{"compound": "Ru(Me-amd)2(CO)2 adsorbed on Ru(0001) precovered with 12.6 Si per nm²", "system": "1.59 nm² cell, Me-amd: N,N'-dimethylacetamidinate", "method": "optB88-vdW//rev-vdW-DF2", "remark": "the same calculation in rev-vdW-DF2 missed its lab check on clean surfaces; the surface itself rearranges; an adsorbed state may be short-lived; the layer has a lower arrangement that the search missed; the search may have missed a lower arrangement of the layer; the clean surface was searched harder than the layer; it binds differently on the clean surface", "change in adsorption energy from the clean surface (positive if weaker) [eV]": 3.48}
{"compound": "chd adsorbed on Mo(110) precovered with 1.7 PhEt per nm²", "system": "1.75 nm² cell, PhEt: ethylbenzene, chd: 1,3-cyclohexadiene", "method": "rev-vdW-DF2", "remark": "this method missed its lab check on clean surfaces; the search may have missed a lower arrangement of the layer; the clean surface's cell may differ in width", "change in adsorption energy from the clean surface (positive if weaker) [eV]": 0.44}
{"compound": "CH2OH on Rh(111) with 1.3 hfac nm⁻² preadsorbed", "system": "1.57 nm² cell, hfac: hexafluoroacetylacetonate", "method": "RPBE//rev-vdW-DF2", "remark": "the same calculation in rev-vdW-DF2 missed its lab check on clean surfaces; the clean surface's cell may differ in width", "change in adsorption energy from the clean surface (positive if weaker) [eV]": -0.21}
{"compound": "adsorbed IrCl(CO)3 on Ir(111) with preadsorbed B at 21.3 atoms/nm²", "system": "1.03 nm² cell", "method": "RPBE//rev-vdW-DF2", "remark": "the same calculation in rev-vdW-DF2 missed its lab check on clean surfaces; the surface itself rearranges; an adsorbed state may be short-lived; it may split as it lands; the search may have missed a lower arrangement of the layer", "change in adsorption energy from the clean surface (positive if weaker) [eV]": 0.88}